r2SCAN+rVV10+SOC run on orthorhombic WO3 (Pbcn, no. 60), -1% biaxial strain in the (001) plane finished: mean in-plane stress, positive in tension = -1.067 GPa
MACE-MPA-0 (machine-learned potential) run on Ta3NiO8 (Cm) finished: shear modulus (Hill average) = 45.79 GPa, Young's modulus (Hill average) = 124.9 GPa, Poisson's ratio (Hill average) = 0.364, longitudinal speed of sound in a polycrystal = 5.357 km/s, transverse speed of sound in a polycrystal = 2.480 km/s, elastic Debye temperature = 348.8 K
HSE06 run on CdZn2HgSe3Te (Cm, no. 8), Cm order with 67% unlike pairs finished: calculated band gap = 1.14 eV
optB88-vdW run on Ta4Te7S (Pm), +3% biaxial strain in the (001) plane finished: density of states within about 0.4 eV of the Fermi level = 0.566 states/eV per atom
r2SCAN run on Cu2SiSe3 (Cmc21) finished: onset of strong absorption (10 per μm) = 1.730 eV, reflectance at 589 nm = 30.44 %, refractive index at 589 nm = 3.285, extinction coefficient at 589 nm = 0.726, refractive index at 193 nm = 2.245, extinction coefficient at 193 nm = 1.683
LDA run on YScTi4Co2 (Pm, no. 6), at 2.5 GPa finished: calculated band gap = 0.00 eV
evGW@r2SCAN run on Ag2PbSiO4 (I-4, no. 82) finished: calculated band gap = 2.56 eV
SevenNet-0 (machine-learned potential) run on SrZnYTaO6 (F-43m, no. 216) finished: volume = 12.8 Å³ per atom